DFT results

According to r2SCAN+rVV10, a (110) slab of tetragonal Pd-Ni-Au compound Pd2NiAu (No. 123) (3.9 Å film) (remark: doubtful: the run may have ended in a false, metastable or unconverged electronic or spin state) has a DOS near EF (about ±0.2 eV) of 0.987 states/eV per atom, a spin polarisation in the vicinity of the Fermi level of -66.26 % and a largest local spin magnetic moment μ_spin of 1.180 μ_B.